Calculated properties

Task: estimate the r2SCAN on r2SCAN+rVV10 geometries result for a surface W atom (bonded to 10 W, and to B of the adsorbate; level with the adsorbate-free surface's top heavy atom) beside the adsorbed product of the step BH3 → BH2* + H* on uncovered (110) face of tungsten (coverage 0.88 per nm²) (remark: the product may have lower forms).
Answer: Bader charge of W (ground state) 0.12 e and Bader charge of W (with the core hole, counting its charge) -0.47 e